Simulation summary

## Pt₅S₂Se₈ (space group C2/m, monoclinic), 2D form, thickness of 2 layers
optB88-vdW results
electron affinity: 4.67 eV